First-principles data

HSE06+D3 run on orthorhombic YFeO3 in Pnma finished: highest phonon at Γ with LO-TO splitting = 686 cm⁻¹
hybrid DFT (HSE06) run on zinc-blende InAs finished: highest phonon at Γ with LO-TO splitting = 236 cm⁻¹, LO phonon at Γ = 236 cm⁻¹ [lab value: zone-centre LO phonon = 7.28 THz (cubic)]
r2SCAN+D3 run on NaCl-type RbI finished: highest phonon at Γ with LO-TO splitting = 105 cm⁻¹, LO phonon at Γ = 105 cm⁻¹ [lab value: zone-centre LO phonon = 103 cm⁻¹ (infrared reflectivity oscillator fit)]
B3LYP run on hexagonal close-packed Zn (remark: the same as without the splitting, since it has no polar mode) finished: highest phonon at Γ with LO-TO splitting = 88.0 cm⁻¹
BLYP run on xenotime YPO4 in I41/amd finished: highest phonon at Γ with LO-TO splitting = 1114 cm⁻¹
revPBE run on spinel ZnGa2O4 in Fd-3m finished: highest phonon at Γ with LO-TO splitting = 647 cm⁻¹
DFT (r2SCAN) run on huanzalaite (MgWO4) finished: highest phonon at Γ with LO-TO splitting = 932 cm⁻¹
B3LYP run on zinc-blende ZnSe in F-43m finished: highest phonon at Γ with LO-TO splitting = 240 cm⁻¹, LO phonon at Γ = 240 cm⁻¹ [lab value: zone-centre LO phonon = 250 cm⁻¹ (zincblende, 298 K)]
revPBE+D3 run on YbTe in Fm-3m (remark: the same as without the splitting, since it is a metal in revPBE+D3) finished: highest phonon at Γ with LO-TO splitting = 131 cm⁻¹ [lab value: zone-centre LO phonon = 145 cm⁻¹ (IR)]
revPBE run on gray tin (Sn) (remark: the same as without the splitting, since it has no polar mode) finished: highest phonon at Γ with LO-TO splitting = 168 cm⁻¹ [lab value: zone-centre LO phonon = 197 cm⁻¹ (α-Sn, diamond structure, degenerate with TO)]
r2SCAN0 run on Ti3AlC2 in P6_3/mmc (remark: the same as without the splitting, since it is a metal in r²SCAN0) finished: highest phonon at Γ with LO-TO splitting = 686 cm⁻¹
DFT (r2SCAN) run on zinc-blende BP in F-43m finished: highest phonon at Γ with LO-TO splitting = 821 cm⁻¹, LO phonon at Γ = 821 cm⁻¹ [lab value: zone-centre LO phonon = 828.9 cm⁻¹ (zincblende, 298 K, Raman scattering)]
PBE+D3 run on hexagonal CdS finished: highest phonon at Γ with LO-TO splitting = 294 cm⁻¹ [lab value: zone-centre LO phonon = 305 cm⁻¹ (bulk value, Raman)]
PBE0 run on zinc-blende AlAs finished: highest phonon at Γ with LO-TO splitting = 404 cm⁻¹, LO phonon at Γ = 404 cm⁻¹ [lab value: zone-centre LO phonon = 404.1 cm⁻¹ (Raman)]
revTPSS run on 1T-VSe2 (remark: the same as without the splitting, since it is a metal in revTPSS) finished: highest phonon at Γ with LO-TO splitting = 346 cm⁻¹
PBEsol, harmonic, on the crystal relaxed again in that run on wakefieldite (YVO4) finished: highest phonon at Γ with LO-TO splitting = 952 cm⁻¹